DFT results

crystal, space group, case, method, net magnetization [μB per atom]
cobalt aluminum germanide (Co4Al3Ge), Pmmm, uniaxial [001] strain of -1%, DFT-r2SCAN, 0.22
intermetallic RuCoPtAl, F-43m, -, r2SCAN+SOC, 0.66